First-principles data

Formula & Case & Theory & Remark & Result \\
\hline
dissociation of adsorbed CH$_{3}$NH to adsorbed CH$_{3}$N and H on Sc/Si-terminated ScSi(010) (unit cell with c < a < b) & - & r2SCAN+rVV10//rev-vdW-DF2 & the same calculation in rev-vdW-DF2 missed its lab check & E$_{a}$ from the adsorbed reactant 1.69 eV \\
the reaction AlH(CH3)2* → AlH(CH3)* + CH3* on Al-terminated Al3Ti(110) precovered with 17.1 Al per nm² & 1.4 nm² cell & rev-vdW-DF2 & this method missed its lab check on clean surfaces' barriers; the barrier may be too high, as the path starts above the reactants' lowest state & E$_{a}$ from the adsorbed reactant 0.38 eV; reverse reaction barrier with respect to separately adsorbed products 0.21 eV; TS energy vs. gas-phase reactant -0.81 eV \\